Calculated properties

formula  space group  method  result
ordered LaMg₀.₇₅Zn₀.₂₅  P4/mmm, #123  DFT (r2SCAN)  electrons per atom (filled shells, La 5d) 2.7; band centre from the Fermi level (filled shells, La 5d) -1.16 eV; electrons per atom (filled shells, La 4f) 0.1; band centre from the Fermi level (filled shells, La 4f) -0.69 eV; electrons per atom (filled shells, Zn 3d) 9.9; band centre from the Fermi level (filled shells, Zn 3d) -7.10 eV
SrAg2In3  C2/m  DFT (r2SCAN)  electrons per atom (filled shells, Ag 4d) 9.8; band centre from the Fermi level (filled shells, Ag 4d) -5.19 eV; electrons per atom (filled shells, In 5s) 1.3; band centre from the Fermi level (filled shells, In 5s) -5.47 eV; electrons per atom (filled shells, In 5p) 2.4; band centre from the Fermi level (filled shells, In 5p) -2.68 eV
Tl₂Mn₃Cl₈  C2/m, #12  r2SCAN+U+rVV10  electrons per atom (filled shells, Tl 6s) 2.0; band centre from the valence band top (filled shells, Tl 6s) -3.27 eV; electrons per atom (filled shells, Tl 6p) 0.7; electrons per atom (filled shells, Mn 3d) 5.2; band centre from the valence band top (filled shells, Mn 3d) -2.89 eV; electrons per atom (filled shells, Cl 3p) 5.6
Co6Ga5Ge  Cmmm  DFT (r2SCAN)  electrons per atom (filled shells, Ge 4s) 1.3; band centre from the Fermi level (filled shells, Ge 4s) -10.19 eV; electrons per atom (filled shells, Ge 4p) 2.9; band centre from the Fermi level (filled shells, Ge 4p) -5.13 eV